First-principles data

## cinnabar-type CdTe (P3121), +1% uniaxial strain along [1-100], other dimensions held
DFT-PBEsol results
elastic strain energy: 0.434 meV atom⁻¹
longitudinal stress in uniaxial tension (+) or compression (−): 0.658 GPa

## NbMoAg2Al4 (P-4m2, #115)
DFT-PBEsol results
lowest optical phonon frequency at Γ (imaginary shown as negative): 85.15 cm-1
basal-plane resistivity due to electron-phonon scattering at 300 K: 49.32 μΩ-cm
e-ph resistivity at 300 K (I ∥ c): 49.03 μΩ-cm
λ_ep: 0.626
300 K electron mean free path: 3.711 nm

## KCaSb (P63/mmc, #194)
PET-OMAD-S (machine-learned potential) results
volume per atom: 30.7 Å³ per atom

## TaNbO2Br4I2 (Cm, #8)
r2SCAN+D3(BJ) results
mean Nb–neighbor distance (2 nearest neighbors): 1.924 Å
mean Ta–neighbor distance (2 nearest neighbors): 1.924 Å